At the rev-vdW-DF2//r2SCAN+rVV10 level, iodoethane adsorbed on amorphous SiO$_2$ with 4.1 OH/nm² (A = 1.45 nm² per cell) (remark: not checked against measurements; one patch of a glass that a learned potential made; the slab has a lower form) shows a molecular adsorption energy (negative if bound) of -0.73 eV.

According to optB88-vdW//r2SCAN+rVV10, H2 adsorbed on amorphous Si3N4 with 4.3 NH2 and 4.3 NH per nm², carrying the product of Mo(PhEt)2 → Mo(PhEt)* + PhEt (1.16 nm² cell) (remark: not checked against measurements; one patch of a glass that a learned potential made; the precursor's own reaction is doubtful; the slab has a lower form) has a molecular adsorption energy (negative if bound) of -0.15 eV.

At the RPBE//r2SCAN+rVV10 level, bis(ethylcyclopentadienyl)ruthenium adsorbed on bare W(110) (1.13 nm² cell) (remark: not checked against measurements; crowded by its periodic images; the adsorbed molecule has a nearly broken bond) shows a molecular adsorption energy (negative if bound) of -0.86 eV.

At the optB88-vdW//r2SCAN+rVV10 level, tetrakis(tert-butoxo)hafnium adsorbed on bare ruthenium(0001) (A = 1.57 nm² per cell) (remark: not checked against measurements) shows a molecular adsorption energy (negative if bound) of -2.38 eV.